First-principles data

dimerized Si(100) (2×1) fully covered by OH/H pairs, one per dimer, with the OH groups in line along one side of the row, F atom (in F2Si; bonded to Si; one of 2 alike) of reacted SiF2 (turned into F2HOSi (with OH from the slab, on Si)), surface concentration Γ = 0.85 nm⁻² / r2SCAN+rVV10 (remark: the surface is metastable, as it has a lower form; other products may be lower) / interatomic distance between bonded F and Si atoms: 1.59 Å / height z (z = 0 at the top heavy atom of the adsorbate-free surface): 0.6 Å
clean (0001) surface of β-Si$_3$N$_4$, F atom (bonded to Si of the surface; one of 3 alike) of reacted ClF3 (split into Cl (on N) and 3 × F (on Si)), surface concentration Γ = 0.67 nm⁻² / r2SCAN+rVV10 (remark: the surface is metastable, as it has a lower form; other products may be lower) / F(adsorbate)-Si(surface) bond distance: 1.57 Å / height z (z = 0 at the top heavy atom of the adsorbate-free surface): 1.0 Å
zinc-blende SiGe (F-43m), P on Si's site next to interstitial F, an ordered alloy, charge 0, Cs symmetry / RPBE at r2SCAN's lattice / F-Si bond distance at the defect in the 64-site cell with one k-point: 1.873 Å / P–Ge separation averaged over 4 neighbours of the defect's phosphorus atom (64-site supercell, single-k-point sampling): 2.433 Å
4H-SiC, F–Si defect pair (FC–SiC), 4H polytype, 0 charge state, C1 symmetry / HSE06 at r2SCAN's lattice / d(F–Si) at the defect: 1.628 Å